Calculated properties

At the HSE06 hybrid DFT level, W on Si's site in 4H-SiC (space group P63mc) (4H polytype, quasi-cubic (k) Si site, neutral, 2 unpaired electrons) (remark: from a small supercell, whose images affect the defect strongly) shows a distance from W to C (the 3 nearest C) of 2.01 Å, a stretching force constant between W and C (the 3 nearest C) of 15.5 eV/Å², a distance from W to C (the 4th nearest C) of 2.07 Å and a stretching force constant between W and C (the 4th nearest C) of 11.6 eV/Å².